First-principles data

1. Zr₂S₂SeTe (Cm): DFT (LDA) density of states within about 0.4 eV of the Fermi level 0.224 states/eV per atom
2. TaC (P6̄2m): DFT-PBEsol density of states within about 0.4 eV of the Fermi level 0.567 states/eV per atom
3. IrPt (P6̄m2), 1 + 1 superlattice: WC density of states within about 0.4 eV of the Fermi level 1.555 states/eV per atom
4. Fe4CoNiPt2 (Pmmm), 1 + 1 superlattice: DFT-PBEsol (remark: doubtful) density of states within about 0.4 eV of the Fermi level 0.948 states/eV per atom, spin polarisation near the Fermi level -36.04 %
5. PdAuSn4Bi4 (C2), 1 + 1 superlattice: DFT-PBEsol density of states within about 0.4 eV of the Fermi level 0.465 states/eV per atom
6. Ru₂Ni (P3̄m1): DFT (LDA) density of states within about 0.4 eV of the Fermi level 1.292 states/eV per atom
7. SbAlNAs (P3m1): DFT (LDA) (remark: doubtful) density of states within about 0.4 eV of the Fermi level 0.129 states/eV per atom
8. Li₂InAs (P4/mmm): revPBE density of states within about 0.4 eV of the Fermi level 0.304 states/eV per atom
9. Nb₂CN (P4/nmm): DFT (LDA) density of states within about 0.4 eV of the Fermi level 0.415 states/eV per atom
10. MgVAsP (P-6m2), 2 + 2 superlattice: DFT-r2SCAN density of states within about 0.4 eV of the Fermi level 0.301 states/eV per atom, spin polarisation near the Fermi level -4.63 %, largest spin moment on one atom 1.067 μB
11. SrNaInHg (P4/nmm), 1 + 1 superlattice: DFT (LDA) density of states within about 0.4 eV of the Fermi level 0.635 states/eV per atom
12. ordered Hf₀.₅Ti₀.₅N (C2/m): WC density of states within about 0.4 eV of the Fermi level 0.397 states/eV per atom
13. TiMo₂RuC₂ (Imm2): LAK density of states within about 0.4 eV of the Fermi level 0.497 states/eV per atom
14. Hf₂N (P4₂/mnm): PW91 density of states within about 0.4 eV of the Fermi level 0.421 states/eV per atom
15. ordered Mo₀.₅W₀.₅Re₃ (P6̄m2), 2 + 2 superlattice: WC density of states within about 0.4 eV of the Fermi level 0.976 states/eV per atom
16. W₂Ta₂S₃Te₃Se₂ (P3m1): DFT-r2SCAN density of states within about 0.4 eV of the Fermi level 0.453 states/eV per atom
17. PtNiSiGe (P21), 2 + 2 superlattice: DFT (LDA) density of states within about 0.4 eV of the Fermi level 0.313 states/eV per atom
18. TaWSi₂C₄ (I4̄), 1 + 1 superlattice: r2SCAN+SOC density of states within about 0.4 eV of the Fermi level 0.511 states/eV per atom
19. TaNbTiCN₂ (P1), 2 + 2 superlattice: DFT-r2SCAN density of states within about 0.4 eV of the Fermi level 0.406 states/eV per atom
20. TaVNb₂N₄ (Pmm2), 1 + 1 superlattice: SCAN density of states within about 0.4 eV of the Fermi level 0.112 states/eV per atom
21. MoGeSi (I4mm): DFT-PBEsol density of states within about 0.4 eV of the Fermi level 0.179 states/eV per atom
22. NbVO₄ (Cmmm), 1 + 1 superlattice: DFT-PBE density of states within about 0.4 eV of the Fermi level 0.527 states/eV per atom, spin polarisation near the Fermi level 79.08 %, largest spin moment on one atom 1.327 μB
23. HfZrTi₂N₄ (P2/m), 2 + 2 superlattice: r2SCAN+rVV10 density of states within about 0.4 eV of the Fermi level 0.377 states/eV per atom
24. MnCrRhCo (P4/mmm), 2 + 2 superlattice: RPBE density of states within about 0.4 eV of the Fermi level 0.880 states/eV per atom, spin polarisation near the Fermi level 75.18 %, largest spin moment on one atom 3.304 μB